Ni₉BaAs₅ in P6₃/mmc, no. 194, isolated Si impurity / DFT (r2SCAN) (remark: it replaces As; with a chemical potential of -1.15 eV for the replaced atom) / heat of solution from its element -1.49 eV